Computed values

compound  case  method  remark  BDE at 0 K [eV]
gas-phase dissociation NMe2 → NMe + CH3  parent molecule: dimethylaminyl radical  CCSD(T)//ωB97X-D3(BJ)  not checked against measurements  3.03
Ni + O dissociation channel of the isolated NiO molecule  -  ωB97M-V//ωB97X-D3(BJ)  not checked against measurements; unsure, as CCSD(T) disagrees; the double hybrid and the other functionals disagree  3.64
the gas-phase dissociation Mg(OH)(OiPr) → Mg(OH) + OiPr  -  PBE0-D3(BJ)//ωB97X-D3(BJ)  not checked against measurements  3.83
AlH(OSiH3) → Al(OSiH3) + H (gas phase)  -  CCSD(T)//ωB97X-D3(BJ)  not checked against measurements  1.41